Calculated properties

ωB97M-V//ωB97X-D3(BJ) predicts that gaseous OsI3 (name: osmium triiodide) has a lowest-energy spin multiplicity of 4.
HSE06 on r²SCAN geometries gives an H atom (neighbours Ga at 1.62 Å (which has 2 O), Zn at 1.75 Å (4 O); nearest O at 2.21 and 2.47 Å) at an O vacancy holding one H (charge -1; as H on metal; the missing O was bonded to 1 In, 1 Ga and 1 Zn; nearest metals In at 1.5 Å, Ga at 1.6 Å, Ga at 2.6 Å, Ga at 3.5 Å and Ga at 3.6 Å) in InGaZnO4 in the amorphous phase (remark: such values missed their lab check, which had only other elements; a learned potential made the glass; the structure isn't a minimum in HSE06; metals trap two of the electrons, and in HSE06 such forms are almost never as stable as charge +1) an electric quadrupole coupling constant C_Q of the ²H nucleus of 0.080 MHz and an asymmetry parameter η of the electric field gradient tensor of 0.35.
RPBE//rev-vdW-DF2 predicts that the dissociation of adsorbed CH3CHCHC into adsorbed CH3CCHC and H on the Ni/Si-terminated NiSi(111) surface (remark: not checked against measurements) has a reaction energy relative to isolated adsorbed species, without coadsorbate interactions of -0.43 eV.
PBE0-D3(BJ)//ωB97X-D3(BJ) gives gaseous SrO (name: strontium monoxide) (remark: not checked against measurements) a vertical ionization energy of 6.44 eV, an adiabatic ionisation potential (AIP) of 6.38 eV, an EA_v of 0.72 eV, an adiabatic electron affinity of 0.74 eV and a VDE of the anion of 0.80 eV.
HSE06 predicts that the Sc_Hf defect in ordered Hf0.5Zr0.5O2 (Cmmm) (chemical potentials referenced to the elemental phases) (remark: a lower state may be missing; a hybrid suits this metal reservoir poorly; not checked against measurements) has a ΔHf (EF = E_VBM + Eg/2) of 0.77 eV, an equilibrium charge state for a mid-gap Fermi level of -1 e, a formation energy at the VBM for charge state +1 of 2.48 eV and a formation energy at the VBM for charge state -1 of 3.43 eV.
PBEsol ΔSCF on r²SCAN+rVV10 geometries predicts that a Br atom (bonded to 3 Rh of the surface; one of 3 alike) of reacted SiBr4 (split into BrSi (on Rh) and 3 × Br (on Rh)) on bare Rh(111) (coverage 1.01 per nm²) (remark: not checked against measurements; other products may be lower) has a chemical shift of the bromine 3d5/2 binding energy relative to bromine bonded to silicon in SiBr4 vapour, corrected by adding the work function of the adsorbate-free surface of -2.10 eV.
rev-vdW-DF2 predicts that the reaction WOF4(g) + 5 SiH2I2(g) → WSi2(s) + 2 SiF2(g) + SiO(g) + 10 HI(g) (remark: this method missed its lab check, putting depositions too far uphill) has a reaction energy (electronic) of 6.52 eV, a reaction free energy ΔG(T = 200 °C, pi = 1 bar for each gas) of 1.65 eV, a reaction free energy ΔG(T = 300 °C, pi = 1 bar for each gas) of 0.75 eV and a reaction free energy ΔG(T = 400 °C, pi = 1 bar for each gas) of -0.15 eV.
rev-vdW-DF2 predicts that an ordered monolayer of the sulfonic acid C4H10O3S (R-SO3H → RSO3* + ½ H2, R = butyl) on pristine (0001) facet of Co (3.17 molecules per square nanometre, with 1 in the computational cell) (remark: this kind of calculation missed its lab check; such changes were mostly too negative) has a work function difference (coated minus uncoated) of -2.11 eV.
PBEsol gives wurtzite-type GaN containing Ge at 12.5% of cation sites and charge-balancing cation vacancies at 4.17% of cation sites (zero stress, one Ga40Ge6N48 special quasirandom structure (SQS), single-domain) (remark: not checked against measurements) a 33 component of the piezoelectric stress tensor e of 0.78 C/m², a 31 component of the piezoelectric stress tensor e of -0.38 C/m², a 15 component of the piezoelectric stress tensor e of -0.29 C/m² and a piezoelectric stress constant e31,f of a clamped thin film of -0.57 C/m².
CCSD(T)//ωB97X-D3(BJ) predicts that the gas-phase dissociation Si(OMe)4 → Si(OMe)3 + OCH3 (remark: not checked against measurements) has a ΔE_diss(0 K) of 5.42 eV.
r²SCAN on r²SCAN+rVV10 geometries predicts that the reaction Si-H + H2O → Si-OH + H2 of one molecule with one Si-H bond in hydrogenated amorphous silicon, with 10% H (modelled as H12Si108) (mean over 3 typical bonds) (remark: barely checked against measurements; a learned potential made the glass; some cells of the glass have a lower form; probably about 0.2 eV too low, to judge by coupled cluster on molecules) has an ETS (vs. free gas + empty glass) of 1.67 eV.
RPBE + Boltzmann transport with electron-phonon scattering gives half-Heusler MgCuBi (remark: the same calculation in r2SCAN missed its lab check on Hall coefficients for a constant mean free path; may not be converged) an ordinary RH at 295 K (low-field limit, negative if electron-like) of 0.128 ×10⁻¹⁰ m³/C and a 295 K carrier Hall mobility (phonon scattering only) of 0.75 cm2/V·s.
r²SCAN gives the polar Pca2₁ phase of Hf0.5Zr0.5O2 with 6.25 cat.% Sm and compensating vacancies on 1.56% of O sites (fully relaxed, single Hf15Zr15Sm2O63 SQS) (remark: not checked against measurements) an a of 5.288 angstrom, a b-axis length of 5.073 angstrom and a cell parameter c of 5.113 angstrom.
LAK on r²SCAN geometries predicts that β-Ga2O3 (space group C2/m) doped with 3.2×10²¹ cm⁻³ Mo (8.33% substitution on the Ga sublattice) (periodic supercell, dopant charge state q = 0, site next to 6 O, undoped r2SCAN cell parameters, SOC not included) (remark: not checked against measurements; other states lie between the host-like edges) has a calculated doped-minus-undoped band gap difference using the host-like band edges of 0.326 eV.
ωB97M-V//r²SCAN+rVV10 gives the reaction In* + 3 F* + 2 HCOOH(g) → In vacancy + InF(HCOO)2(g) + 2 HF(g) at a top In atom (originally bonded to 6 F) on InF3(01-12) surface (A = 1.17 nm² per surface cell) (remark: r2SCAN+rVV10 missed its lab check on which materials etch) a ΔE_rxn per atom removed (overall reaction) of 3.82 eV.
r²SCAN+rVV10 predicts that the reaction O(surface) + 2 HF(g) → 2 F(surface) + H2O(g) on rearranged, fluorinated (10-10) surface of wurtzite ZnO with fluorine on it, after exchange of 4.5 oxygen atoms per square nanometer for 2 F each (A = 1.34 nm² per surface cell) (remark: not checked against measurements; a rebuilt layer, which a real surface needn't reach) has a mean energy change of the reaction on going from zero to this coverage of -1.51 eV and an avg. reaction energy, initial coverage 3.0 nm⁻², final coverage as stated of -1.36 eV.